First-principles data

- gas-phase proton-transfer reaction Al(CH₃)₂Cl + CH₃SH → Al(CH₃S)(CH₃)₂ + HCl: collision-limit rate theory on ωB97M-V//ωB97X-D3(BJ) (remark: this method missed its lab check on rates; no saddle was found, and the real rate may be far lower) log10 of an upper bound on the rate constant in cm³ molecule⁻¹ s⁻¹ (100 °C, high-pressure limit) -19.1, log10 of an upper bound on the rate constant in cm³ molecule⁻¹ s⁻¹ (200 °C, high-pressure limit) -17.2, log10 of an upper bound on the rate constant in cm³ molecule⁻¹ s⁻¹ (300 °C, high-pressure limit) -16.0, log10 of an upper bound on the rate constant in cm³ molecule⁻¹ s⁻¹ (400 °C, high-pressure limit) -15.2